FeCoTe2 (Imm2, orthorhombic) by MACE-MPA-0 (machine-learned potential) → E_f -0.01 eV atom⁻¹